tetragonal Al₂CTe in I4̄2d was studied in DFT (r2SCAN), where its shear modulus G equals 60 GPa and its elastic modulus (E) equals 148 GPa.
tetragonal Cd₂GeSiP₄ in I4̄ was studied in DFT (r2SCAN), where its shear modulus G equals 41 GPa and its elastic modulus (E) equals 104 GPa.